Simulation summary

## Ga1 Ge1 H1 Sr1 (P3m1)
HSE results
theoretical least direct gap: 1.38 eV

## Al1 Ba1 H1 Si1 (P3m1)
HSE results
theoretical least direct gap: 1.64 eV